Calculated properties

- methylated a-SiO₂ (SiOCH model) with 2.8 Si-CH₃ and 1.4 OH per nm², reaction O-H* + Ru(EtCp)(dmpd) → O-Ru(EtCp)* + Hdmpd (Ru(EtCp)(dmpd) = (2,4-dimethylpentadienyl)(ethylcyclopentadienyl)ruthenium) at a full inhibitor layer of (dimethylamino)trimethylsilane (bound by SiMe3(NMe2) + H* → SiC3H9* + C2H7N; 0.7 per nm²), in-plane cell area 1.45 nm²: HSE06-D3(BJ)//r2SCAN+rVV10 (remark: not checked against measurements; one patch of a glass that a learned potential made; the slab may have a lower form; the top may be a constrained point on the way into the layer) transition-state energy (relative to the separated reactants) 1.07 eV, shift of the transition-state energy by the inhibitor (inhibited less uninhibited surface, each at its best site) 0.74 eV